Computed values

rVV10 run on Ag2HgSnS2Se2 [Fmm2], +1.2% biaxial strain in the (001) plane finished: calculated band gap = 0.0 eV
HISS run on In3Al2P3Sb2 [R3m], on the lattice of In3Al2As3Sb2 finished: calculated band gap = 0.3 eV